First-principles data

Crystal; Space group; Case; Theory; Remark; Result
tetragonal ZnAu2GeTe4; I-4; -; PET-OMAD-S (machine-learned potential); without LO-TO splitting; highest zone-center phonon frequency 202 cm-1
tetragonal calcium silver magnesium silicide CaAgMgSi2; I-4m2; -; mBEEF; -; formation energy -0.34 eV/atom
rhombohedral ordered InP0.4As0.2Sb0.4; R3m; -; r2SCAN+SOC; -; volume 29.9 Å³/atom
GeAl2ZrO6; P-3m1; -; MACE-MPA-0 (machine-learned potential); "doubtful: it relaxed to a cell whose proportions differ from the given one's by over 8%; without LO-TO splitting"; highest zone-center phonon frequency 586 cm-1
tetragonal B2CS; I-42d; -; DFT (PBEsol); -; formation energy -0.25 eV/atom
monoclinic potassium cadmium tin sulfide K2CdSnS4; C2; -0.8% axial strain in the [010] direction; HSE06 hybrid DFT; -; theoretical smallest direct gap 2.954 eV
monoclinic ordered Ga0.5Al0.5Sb; P2_1/m; -; DFT (PBEsol); -; formation energy -0.01 eV/atom
InAlN2; R3m; +3% biaxial strain in the (10-10) plane; r2SCAN meta-GGA; -; strain normal to the (10-10) plane -2.146 %
TaPt8; I4/mmm; -; GFN1-xTB (tight binding); without LO-TO splitting; highest zone-center phonon frequency 155 cm-1
tetragonal ScBaGeF; P4/nmm; -; r2SCAN meta-GGA; -; lowest optical phonon at the zone centre (negative if imaginary) 52.35 cm⁻¹
trigonal barium lanthanum zinc antimonide BaLaZn2Sb2; P-3m1; -; WC; -; density of states within about 0.2 eV of the Fermi level 0.599 states/eV per atom
tetragonal Li2RbOCl; P4/mmm; -; r2SCAN meta-GGA; -; "onset of strong absorption (10 per μm) 4.346 eV; reflectance at 589 nm 7.324 %; refractive index at 589 nm 1.742; extinction coefficient at 589 nm 0.000; refractive index at 193 nm 1.900; extinction coefficient at 193 nm 0.434"
tetragonal tin cadmium telluride Sn4CdTe5; I4; using the Sn4GeTe5 cell parameters; r2SCAN meta-GGA; -; lowest optical phonon at the zone centre (negative if imaginary) -40.10 cm⁻¹
SrCu2Te2; I4/mmm; +2.4% uniaxial strain along [100], other dimensions held; r2SCAN meta-GGA; -; "energy relative to the unstrained cell 4.416 meV/atom; uniaxial stress, positive in tension 2.360 GPa"
Ca6Ni2PdIn3; Cmmm; -; HSE06 hybrid DFT; -; "density of states within about 0.4 eV of the Fermi level 0.462 states/eV per atom; highest zone-centre vibration of the computed cell 207.8 cm⁻¹; energy of mixing from Ca2PdIn and Ca2NiIn in the P4/mmm structure 2.359 meV/atom"
monoclinic hafnium tin sulfide Hf2SnS6; C2/m; -; HSE06+D3(BJ); -; mean electron effective mass 0.54 m_e